First-principles data

At the PBEsol level, Fe7Co in I4/mmm shows a total magnetic moment per atom of 2.2 Bohr magnetons per atom.
According to HSE06, Al2MnGeO6 in #146 has a total magnetic moment per atom of 0.5 Bohr magnetons per atom.
According to PBEsol, Rh3Co2Ru3 in #25 (at 2.5 GPa) has a total magnetic moment per atom of 0.2 Bohr magnetons per atom.
At the r2SCAN level, GaCo4Pt4 in #139 shows a total magnetic moment per atom of 1.0 Bohr magnetons per atom.
According to SCAN, AuV in #123 has a total magnetic moment per atom of 0.0 Bohr magnetons per atom.
According to HSE06, paramontroseite VO2 in Pnma (-0.8% biaxial strain in the (010) plane) has a total magnetic moment per atom of 0.3 Bohr magnetons per atom.
At the HSE12s level, MnTaSe5 in #11 (+1.5% uniaxial strain along [010]) (remark: not the ground state) shows a total magnetic moment per atom of 0.6 Bohr magnetons per atom.
At the PBEsol level, PbTm3C in #221 shows a total magnetic moment per atom of 0.9 Bohr magnetons per atom.
At the sX-LDA level, MnAg2Cl4 in #82 shows a total magnetic moment per atom of 0.7 Bohr magnetons per atom.
According to rev-vdW-DF2, VWTa2Se8 in #156 (remark: doubtful) has a total magnetic moment per atom of 0.1 Bohr magnetons per atom.
According to r2SCAN, SnMnTl4F12 in #166 has a total magnetic moment per atom of 0.2 Bohr magnetons per atom.
According to r2SCAN, Ni2GeO4 in Fd-3m (-3% uniaxial strain along [110]) has a total magnetic moment per atom of 0.6 Bohr magnetons per atom.
According to PBEsol, Al4PtNiCo10 in #44 (-1.5% uniaxial strain along [100]) has a total magnetic moment per atom of 0.8 Bohr magnetons per atom.
According to LDA, NiCoCl6 in #166 has a total magnetic moment per atom of 0.1 Bohr magnetons per atom.
At the HSE06 level, Ag2Pt9Cr in #123 (spins ferromagnetic) shows a total magnetic moment per atom of 0.3 Bohr magnetons per atom.
At the r2SCAN level, Ni6CoFe5 in #71 shows a total magnetic moment per atom of 1.7 Bohr magnetons per atom.